compound; case; theory; remark; differential reaction energy per molecule from 2.48 to 3.73 molecules/nm² (negative = favorable) [eV]
clean monoclinic ZrO2(001); ordered monolayer of the alcohol C18H38O (R-OH → RO* + H*, R = octadecyl, H* on a surface anion); optB88-vdW on rev-vdW-DF2 geometries; "not checked against measurements; the surface may rebuild to a lower form; a small difference, which magnifies errors"; -4.1